Simulation summary

Calculations on polar orthorhombic (Pca21) HfO2 with Mg on 3.12% of the cation sites and Mo on 3.12% of the cation sites (all stresses relaxed to zero, one SQS model Hf30MgMoO64, homogeneous (not domain-wall) switching with polar and spacer layers swapped) with r²SCAN+rVV10 (remark: not checked against measurements) yield a relative energy of the reversed state (initial state = 0, dopants not redistributed) of -1.1 meV per formula unit and a spontaneous polarization Ps (half the switched charge along c) of 53.4 μC cm⁻².